{"compound": "trigonal InBAl₂N₄", "space_group": "P3m1", "method": "GW (G₀W₀@HSE06)", "computed band gap [eV]": 2.6}
{"compound": "cubic IrGe₂", "space_group": "Fm3̄m", "method": "LAK", "computed band gap [eV]": 0.0}
{"compound": "monoclinic Cd₅MgS₅Se", "space_group": "Cm", "method": "DFT-r2SCAN", "computed band gap [eV]": 1.7}
{"compound": "TiMo2TaSi4", "space_group": "Pmm2", "system": "+1.2% biaxial strain in the (100) plane", "method": "LAK", "computed band gap [eV]": 0.0}
{"compound": "vacancy-ordered double perovskite Cs₂SnI₆", "method": "DD-RSH-CAM", "computed band gap [eV]": 1.8}
{"compound": "monoclinic C₆H₁₅N₃O₇", "space_group": "P2₁", "method": "HSE06+D3(BJ)", "computed band gap [eV]": 5.5}
{"compound": "trigonal ordered Hf₀.₅Zr₀.₅S₁.₅Te₀.₅", "space_group": "P3m1", "method": "r²SCAN+rVV10", "computed band gap [eV]": 0.0}
{"compound": "monoclinic ordered Ga₀.₂₅In₀.₂₅Al₀.₅N", "space_group": "C2/m", "system": "+0.75% uniaxial strain parallel to [001]", "method": "DFT-PBEsol", "computed band gap [eV]": 2.0}